r2SCAN meta-GGA predicts that hexagonal Sc3AuAl3Ge2 in P-62m has a CIELAB lightness L* of 77, a CIELAB a* of -1, a b* value of 0.00 and a CIELAB chroma C* of 1. r2SCAN meta-GGA predicts that monoclinic Y2ZrAu6 in C2/m has a CIELAB lightness L* of 75, a CIELAB a* of 1, a b* value of 8 and a CIELAB chroma C* of 8. r²SCAN+rVV10 gives tetragonal La2CoGaSb in P4/mmm a CIELAB lightness L* of 75, a CIELAB a* of 1, a b* value of 2 and a CIELAB chroma C* of 2. r2SCAN meta-GGA predicts that tetragonal Ca2Ir4GaGe3 in P-4m2 has a CIELAB lightness L* of 78, a CIELAB a* of 4, a b* value of 0.00 and a CIELAB chroma C* of 4. r2SCAN meta-GGA predicts that tetragonal SrMg2PtIn in I4mm has a CIELAB lightness L* of 85, a CIELAB a* of 0.00, a b* value of 11 and a CIELAB chroma C* of 11. r2SCAN meta-GGA gives tetragonal La2PtIn8 in P4/mmm a CIELAB lightness L* of 86, a CIELAB a* of -3, a b* value of 5 and a CIELAB chroma C* of 6. r2SCAN meta-GGA gives hexagonal Nb4InC2As in P-6m2 a CIELAB lightness L* of 77, a CIELAB a* of -2, a b* value of 1 and a CIELAB chroma C* of 3. r2SCAN meta-GGA predicts that CaIr2SiAs in P4/nmm has a CIELAB lightness L* of 78, a CIELAB a* of -1, a b* value of 8 and a CIELAB chroma C* of 9.